First-principles data

Crystal	Symmetry	Case	Method	Remark	Result
BaCuAs2	R-3m	on the lattice of BaRhAs2	r2SCAN meta-GGA	-	density of states within about 0.2 eV of the Fermi energy 0.544 states/eV per atom; average vF 5.381 10⁵ m/s; free-carrier plasma energy averaged over all directions 4.833 eV; ħω_p,ab 5.466 eV; c-axis unscreened plasma energy 3.209 eV; bulk resistivity × MFP, directional mean 13.63 10⁻¹⁶ Ω m²
BaCuGa₃	#107	on the lattice of BaCuSn3	DFT (PBEsol)	-	density of states within about 0.2 eV of the Fermi energy 0.556 states/eV per atom; free-carrier plasma energy averaged over all directions 4.865 eV; ħω_p,ab 5.258 eV; c-axis unscreened plasma energy 3.961 eV; bulk resistivity × MFP, directional mean 13.82 10⁻¹⁶ Ω m²; basal-plane ρλ 11.96 10⁻¹⁶ Ω m²
Zr₂TiAu	#123	on the lattice of Zr2TiCu	HSE06 hybrid DFT	-	density of states within about 0.2 eV of the Fermi energy 0.632 states/eV per atom
HfAlC₂	#123	-2.4% uniaxial strain along [001]	DFT (PBEsol)	-	density of states within about 0.2 eV of the Fermi energy 0.582 states/eV per atom; average vF 4.503 10⁵ m/s; ΔE vs. the undeformed cell 6.621 meV atom⁻¹; axial stress under uniaxial loading (tensile positive) -8.086 GPa
ordered CuS₀.₅Te₀.₅	#160	-	r2SCAN meta-GGA	-	density of states within about 0.2 eV of the Fermi energy 0.710 states/eV per atom
La₂InGe	#225	-	r2SCAN meta-GGA	-	density of states within about 0.2 eV of the Fermi energy 0.729 states/eV per atom; average vF 4.421 10⁵ m/s; free-carrier plasma energy averaged over all directions 4.170 eV; bulk resistivity × MFP, directional mean 18.35 10⁻¹⁶ Ω m²
CrRu2Ga	Fm-3m	-	DFT (PBEsol)	-	density of states within about 0.2 eV of the Fermi energy 0.859 states/eV per atom; average vF 1.871 10⁵ m/s; electron spin polarization in an energy window around EF 86.32 %; highest spin magnetic moment among all atomic sites 1.357 μB
La₂Rh₄CuNiB₂	#139	-	DFT (PBEsol)	-	density of states within about 0.2 eV of the Fermi energy 0.474 states/eV per atom; second-order elastic constant C11 266.2 GPa; second-order elastic constant C12 152.0 GPa; second-order elastic constant C13 101.2 GPa; second-order elastic constant C33 264.7 GPa; second-order elastic constant C44 -2.01 GPa
Rh₂In₂Sn	#164	+3% biaxial strain in the (0001) plane	HSEsol	-	density of states within about 0.2 eV of the Fermi energy 0.362 states/eV per atom; ΔE vs. the undeformed cell 27.03 meV atom⁻¹; ⟨σ∥⟩ (tension positive) 7.495 GPa
PdRh₂	#164	-	SCAN	-	density of states within about 0.2 eV of the Fermi energy 1.550 states/eV per atom; average vF 3.705 10⁵ m/s
Ca2CuPtN	P4/mmm	-	DFT (PBEsol)	-	density of states within about 0.2 eV of the Fermi energy 0.190 states/eV per atom; Voigt–Reuss–Hill shear modulus 48.97 GPa; Young's modulus (Voigt–Reuss–Hill average) 124.2 GPa; second-order elastic constant C11 154.9 GPa; second-order elastic constant C12 35.87 GPa; second-order elastic constant C13 49.04 GPa
BaTeSe₂	#99	-1% biaxial strain in the (001) plane	BEEF-vdW	doubtful: the k-points may have missed a band edge, or a crossing of bands	density of states within about 0.2 eV of the Fermi energy 0.020 states/eV per atom
YRhC₂	#38	+2% uniaxial strain along [010], other dimensions held	r2SCAN+D3(BJ)-ATM+SOC	-	density of states within about 0.2 eV of the Fermi energy 0.177 states/eV per atom; ΔE vs. the undeformed cell 5.821 meV atom⁻¹; axial stress under uniaxial loading (tensile positive) 6.918 GPa
LaHfNi₂Ge₂	#164	on the lattice of LaTiNi2Ge2	LAK	-	density of states within about 0.2 eV of the Fermi energy 0.494 states/eV per atom
Ga₂SbS₄	#87	+2.4% biaxial strain in the (001) plane, other dimensions held	r2SCAN meta-GGA	doubtful: a missing or small moment may come from starting with too little spin, or none	density of states within about 0.2 eV of the Fermi energy 0.693 states/eV per atom
Ti3AlC	Pm-3m	+2.4% biaxial strain in the (001) plane, other dimensions held	DFT (PBEsol)	-	density of states within about 0.2 eV of the Fermi energy 0.647 states/eV per atom; ΔE vs. the undeformed cell 20.07 meV atom⁻¹; ⟨σ∥⟩ (tension positive) 8.818 GPa